Computed values

Calculations on FrRbK2Cl4 in P2/m, monoclinic with MS1 yield a formation energy of -2.1 eV per atom.
Calculations on In2SeS in Imm2 with HSE06+D3(BJ) (remark: doubtful: it includes the strain energy of another functional's geometry) yield a formation energy of -0.6 eV per atom.
With r²SCAN, we obtain for Ba4Cu8TeSe7 in Pm (remark: doubtful: it includes the strain energy of another functional's geometry) a formation energy of -1.0 eV per atom.
Calculations on PdNb2Se3S3 in Cm, monoclinic with r2SCAN-L (remark: doubtful: it includes the strain energy of another functional's geometry) yield a formation energy of -0.9 eV per atom.
With SOGGA, we obtain for BaAu3Si in P4/nmm, tetragonal a formation energy of -0.6 eV per atom.
With PBEsol, we obtain for InAg3Ga4S8 in P4/m, tetragonal a formation energy of -0.5 eV per atom.
With PET-OMat-S (machine-learned potential), we obtain for Mg4GaSn5 in P4/mmm a formation energy of -0.1 eV per atom.
Calculations on Pd8Se7S in P1 with PBEsol yield a formation energy of -0.3 eV per atom.
Calculations on Ni2ZnSn3Pb in Cm with MACE-MPA-0 (machine-learned potential) yield a formation energy of -0.1 eV per atom.
With PBEsol, we obtain for InAlBP3 in P3m1, trigonal a formation energy of -0.1 eV per atom.
Calculations on CoCu2Al8 in C2/m with MS-B86bl (remark: doubtful: it includes the strain energy of another functional's geometry) yield a formation energy of -0.2 eV per atom.
Calculations on MgPdAuZn in F-43m, cubic with r2SCAN+SOC yield a formation energy of -0.5 eV per atom.
With optPBE-vdW, we obtain for La6IrTe2 in P-62m a formation energy of -0.9 eV per atom.
Calculations on Nb2ZrVB3 in Cm with HSE06 yield a formation energy of -0.5 eV per atom.
With rVV10, we obtain for SnPtO4 in C2/m, monoclinic a formation energy of -1.1 eV per atom.
With HSE06, we obtain for Ta6OsRu in C2/m a formation energy of -0.4 eV per atom.